Computed values

Ta₆S (space group P1̄, no. 2), Zn interstitial by DFT (r2SCAN) => change of the cell's net moment with one Zn atom added 0.00 μB
ZrMoN (space group P4/nmm, no. 129), Zn interstitial by DFT (r2SCAN) => change of the cell's net moment with one Zn atom added 0.00 μB
Ni₁₃Pd₂ (space group P1̄, no. 2), Zn interstitial by DFT (r2SCAN) => change of the cell's net moment with one Zn atom added -0.95 μB
MgRuO₄ (space group P2/c, no. 13), Zn interstitial by DFT (r2SCAN) => change of the cell's net moment with one Zn atom added 0.91 μB
WCo₇ (space group P6̄m2, no. 187), Zn interstitial by DFT (r2SCAN) => change of the cell's net moment with one Zn atom added 7.99 μB
CaF2-type CoSi₂, Zn interstitial by DFT (r2SCAN) => change of the cell's net moment with one Zn atom added 0.00 μB